Within r²SCAN with HSE06's shift, amorphous Ge14Sb11Te75 (remark: a learned potential made the glass) is found to have a n (λ = 1550 nm) of 4.811.

amorphous Ge16In13Te71 was studied in r²SCAN with HSE06's shift (remark: a learned potential made the glass), where its n (λ = 1550 nm) equals 4.452.

a-GeSbTeSe (atomic ratio Ge:Sb:Te:Se = 17:50:24:9) was studied in r²SCAN with HSE06's shift (remark: a learned potential made the glass), where its n (λ = 1550 nm) equals 5.396.

a-GeTeSeS (atomic ratio Ge:Te:Se:S = 28:45:10:17) was studied in r²SCAN with HSE06's shift (remark: a learned potential made the glass), where its n (λ = 1550 nm) equals 3.304.